- MgPd3Al2 (P4/mmm), (001) surface, ending in Pd over Al and, on the other side, ending in Mg over Pd: r2SCAN meta-GGA average surface energy of the two slab faces 1.54 J m-2, tensile surface stress averaged over both faces and all in-plane directions 1.2 N/m
- Sc5Ga3 (C2/m), (110) surface, ending in 2 Sc over Sc and, on the other side, ending in Sc2Ga2 over 2 Sc: r2SCAN meta-GGA average surface energy of the two slab faces 1.39 J m-2, tensile surface stress averaged over both faces and all in-plane directions 0.7 N/m
- Ga₂Mn₂Ge (100) (C2/m), top layer Ge, then MnGa and, on the other side, top layer MnGa, then MnGa: r2SCAN meta-GGA average surface energy of the two slab faces 1.14 J m-2, tensile surface stress averaged over both faces and all in-plane directions -0.4 N/m
- PbTi₂C MAX phase (0001), top layer Pb, then Ti and, on the other side, top layer Ti, then C: r2SCAN meta-GGA average surface energy of the two slab faces 1.54 J m-2, tensile surface stress averaged over both faces and all in-plane directions 2.3 N/m
- RhNi₄La (110) (Cmmm), top layer Ni, then NiRh and, on the other side, top layer LaNi, then Ni: r2SCAN meta-GGA average surface energy of the two slab faces 1.87 J m-2, tensile surface stress averaged over both faces and all in-plane directions 1.5 N/m
- TiZr₃O (111) (Pm3̄m), top layer Zr₃Ti, then O and, on the other side, top layer O, then Zr₃Ti: r2SCAN meta-GGA average surface energy of the two slab faces 1.87 J m-2, tensile surface stress averaged over both faces and all in-plane directions 1.1 N/m
- ZnMg₅ (001) (P4/mmm), top layer Mg, then Zn and, on the other side, top layer Mg, then Mg, Mg, Mg and Zn: r2SCAN meta-GGA average surface energy of the two slab faces 0.76 J m-2, tensile surface stress averaged over both faces and all in-plane directions 0.7 N/m
- InAg₂SrGe (011) (Imm2), top layer Ag, then Ag and Ge and, on the other side, top layer Sr, then In: r2SCAN meta-GGA average surface energy of the two slab faces 0.86 J m-2, tensile surface stress averaged over both faces and all in-plane directions -0.3 N/m
- GeVO2 (R-3m), (0001) surface, ending in Ge over O and, on the other side, ending in O over V: r2SCAN meta-GGA average surface energy of the two slab faces 0.42 J m-2, tensile surface stress averaged over both faces and all in-plane directions -1.0 N/m
- double perovskite NbTmBa₂O₆ (100), top layer O, then 2 Ba and, on the other side, top layer TmNbO₄, then O: r2SCAN meta-GGA average surface energy of the two slab faces 1.13 J m-2, occupied surface-state energy relative to the VBM 0.73 eV, bulk CBM minus lowest unoccupied surface-state energy 0.17 eV, tensile surface stress averaged over both faces and all in-plane directions 1.7 N/m
- Ga₃Ti₂ (100) (P4/m), top layer Ga, then Ga and Ti and, on the other side, top layer Ga, then Ti: r2SCAN meta-GGA average surface energy of the two slab faces 1.67 J m-2, tensile surface stress averaged over both faces and all in-plane directions 2.3 N/m
- trigonal elemental selenium (112̄0), top layer 2 Se, then Se and, on the other side, top layer Se, then 2 Se: r²SCAN+rVV10 average surface energy of the two slab faces 0.22 J m-2, tensile surface stress averaged over both faces and all in-plane directions 0.2 N/m [measured: Se (P3121): mean surface energy 0.291 J/m² (sessile drop)]
- B19 AuTi (101) (Pmma), top layer Au, then Au and, on the other side, top layer Ti, then Ti: r2SCAN meta-GGA average surface energy of the two slab faces 1.87 J m-2, tensile surface stress averaged over both faces and all in-plane directions 0.8 N/m
- InMg (001) (P4/mmm), top layer Mg, then In and, on the other side, top layer In, then Mg: r2SCAN meta-GGA average surface energy of the two slab faces 0.79 J m-2, tensile surface stress averaged over both faces and all in-plane directions 1.2 N/m
- InAu₂Dy₂ (100) (P4/mbm), top layer In, then Au and, on the other side, top layer Au, then Dy: r2SCAN meta-GGA average surface energy of the two slab faces 1.22 J m-2, tensile surface stress averaged over both faces and all in-plane directions 1.6 N/m
- BiGaPt₂Ti₂ (112) (I4̄2d), top layer half a plane of Ti, then Ti and Pt and, on the other side, top layer half a plane of Ti, then GaBi: r2SCAN meta-GGA average surface energy of the two slab faces 1.59 J m-2, tensile surface stress averaged over both faces and all in-plane directions 0.0 N/m
- BiPr₂O₂ (001) (I4/mmm), top layer Pr, then 2 O and, on the other side, top layer Bi, then Pr: r2SCAN meta-GGA average surface energy of the two slab faces 1.23 J m-2, tensile surface stress averaged over both faces and all in-plane directions -0.6 N/m
- AuCu3-type Pt₃Y (100), top layer YPt, then 2 Pt and, on the other side, top layer 2 Pt, then YPt: r2SCAN meta-GGA average surface energy of the two slab faces 1.94 J m-2, tensile surface stress averaged over both faces and all in-plane directions 2.1 N/m
- AuAg₃Sr₂ (201̄) (Cm), top layer Ag, then SrAg and, on the other side, top layer Au, then SrAg: r2SCAN meta-GGA average surface energy of the two slab faces 0.65 J m-2, tensile surface stress averaged over both faces and all in-plane directions 0.2 N/m
- TbPd2Si2 (I4/mmm), (101) surface, ending in Pd over Si and, on the other side, ending in Tb over Pd: r2SCAN meta-GGA average surface energy of the two slab faces 1.67 J m-2, tensile surface stress averaged over both faces and all in-plane directions 0.8 N/m
- InPd₃Ca₂ (0001) (R3̄m), top layer In, then Ca and, on the other side, top layer Ca, then 3 Pd: r2SCAN meta-GGA average surface energy of the two slab faces 1.13 J m-2, tensile surface stress averaged over both faces and all in-plane directions 2.1 N/m
- Sn₅GaMn₆Zr (101̄1) (P6̄m2), top layer GaSn, then 3 Mn and, on the other side, top layer 2 Sn, then 2 Mn: r2SCAN meta-GGA average surface energy of the two slab faces 1.04 J m-2, tensile surface stress averaged over both faces and all in-plane directions 1.0 N/m
- BiNiZr (111) (F4̄3m), top layer Bi, then Ni and, on the other side, top layer Zr, then Ni: r2SCAN meta-GGA average surface energy of the two slab faces 0.92 J m-2, tensile surface stress averaged over both faces and all in-plane directions 2.3 N/m
- Cu₂MgY (101̄1) (P6₃/mmc), top layer Mg, then Y and, on the other side, top layer Y, then Cu: r2SCAN meta-GGA average surface energy of the two slab faces 1.35 J m-2, tensile surface stress averaged over both faces and all in-plane directions 1.2 N/m